First-principles data

[HLE16] rhombohedral Sc₃Y₂Ga₂N₇ [R3m]: reciprocal of the direction-averaged inverse hole effective mass = 0.586 m0
[r²SCAN] orthorhombic H₄Hg₂N₂BrCl [Pmm2], ε_biax = -2.4% in the (001) plane: CBM effective mass = 0.51 m0
[DD-RSH-CAM] tetragonal CsKCa₂Sb₂ [P4mm]: E_onset (α = 10 μm⁻¹) = 3.007 eV, power reflection coefficient at 589 nm = 19.89 %, optical constant n at 589 nm = 2.610, absorption index k at 589 nm = 0.000, optical constant n at 193 nm = 0.828, absorption index k at 193 nm = 1.347
[r²SCAN+D3(BJ)] GeBiTe3 [R-3]: formation enthalpy = -0.19 eV/atom
[mBEEF] tetragonal TiWMn [I4mm], (110) plane strained biaxially by +2%, remaining dimensions unchanged (remark: doubtful: the differences between the cells may be largely numerical noise or rounding): average DOS within approximately ±0.2 eV of the Fermi level = 0.420 states/eV per atom, average v_F = 5.334 10⁵ m/s
[HSE06+D3] triclinic NO₂ [P-1], pressure: 6 GPa: CBM effective mass = 1.90 m0
[HSE06] orthorhombic PdNiCuSn [Pmmm]: average DOS within approximately ±0.2 eV of the Fermi level = 0.312 states/eV per atom, average v_F = 7.904 10⁵ m/s
[PBEsol] TiRh2B4 [Immm]: volumetric mass density = 7.700 g/cm³, average nearest-neighbor distance ⟨d_NN⟩ = 1.988 Å, a = 3.077 Å, unit cell dimension b = 3.253 Å, c-axis length = 12.80 Å, average distance from the Rh site to its 7 nearest neighbors = 2.251 Å
[r²SCAN+D3(BJ)] monoclinic C₅H₁₂N₂S [P2₁/c], pressure: 2 GPa (remark: without LO-TO splitting): highest-frequency Γ mode without LO–TO splitting = 3343 cm⁻¹
[r²SCAN+D3(BJ)] trigonal YCuP₂Te₆ [P-31c]: reciprocal of the direction-averaged inverse hole effective mass = 0.833 m0
[PBEsol] tetragonal CaC₂ [I4/mmm], ε_biax = -2.4% in the (110) plane: reciprocal of the direction-averaged inverse hole effective mass = 1.889 m0, energy relative to the unstrained structure = 11.97 meV atom⁻¹, mean in-plane normal stress in the tension-positive convention = -5.375 GPa
[GW (G₀W₀@HSE06)] hexagonal ScPO₄ [P6₂22], in the AlPO₄ lattice: calculated smallest valence-to-conduction band gap at the same k-point = 8.279 eV
[r²SCAN] Pb4CGe3 [P3m1]: mean atomic volume = 27.6 Å^3/atom
[r²SCAN+SOC] trigonal Pd₃V₂S₈ [P-3m1] (remark: doubtful: it includes the strain energy of another functional's geometry): formation enthalpy = -0.71 eV/atom
[r²SCAN] rhombohedral ScLuO₃ [R-3c], in the YLuO₃ lattice: average nearest-neighbor distance ⟨d_NN⟩ = 2.058 Å, average distance from the Sc site to its 3 nearest neighbors = 2.009 Å
[HSE06] Zn3P2O8 [P-1], -1.5% uniaxial strain along [010]: a = 4.973 Å, unit cell dimension b = 5.104 Å, c-axis length = 6.594 Å, volumetric mass density = 4.333 g/cm³, average nearest-neighbor distance ⟨d_NN⟩ = 1.631 Å, d_min(P–first shell) = 1.520 Å [expt.: unstrained Zn3P2O8 (monoclinic): density 4 g/cm³ (288 K)]
[HSE06] brookite (TiO₂): E_onset (α = 10 μm⁻¹) = 4.407 eV, power reflection coefficient at 589 nm = 17.79 %, optical constant n at 589 nm = 2.459, absorption index k at 589 nm = 0.000, optical constant n at 193 nm = 1.867, absorption index k at 193 nm = 1.760 [expt.: refractive index 2.7 (brookite)]
[rVV10] monoclinic NbSTe [Cm], pressure: 6 GPa (remark: doubtful: the average over energy may be far from the value at the Fermi level itself, and can even change the other way): average DOS within approximately ±0.4 eV of the Fermi level = 0.725 states/eV per atom
[SevenNet-0 (machine-learned potential)] cubic Mo₂CoGe [F-43m]: mean atomic volume = 14.5 Å^3/atom
[PBE0@PBE] Pb3Zn3SeTe5 [P3m1]: calculated electronic band gap = 1.21 eV
[mBEEF] CsCl-type ScAs [Pm-3m]: average DOS within approximately ±0.2 eV of the Fermi level = 0.563 states/eV per atom
[r²SCAN] cubic Ni₃Pb [Pm-3m]: formation enthalpy = 0.16 eV/atom
[PBEsol] hexagonal MnTe [P6₃/mmc] (remark: doubtful): a = 3.971 Å, c-axis length = 6.189 Å, average nearest-neighbor distance ⟨d_NN⟩ = 2.766 Å [expt.: a = 4.12, c = 6.69 Å (NiAs type)]
[PBEsol] orthorhombic Mn₂Mo₂Cr₃Ru [Pmmm], pressure: 6 GPa (remark: doubtful): average DOS within approximately ±0.2 eV of the Fermi level = 1.012 states/eV per atom, spin polarization near the Fermi level = 21.94 %, largest on-site spin moment = 2.687 μ_B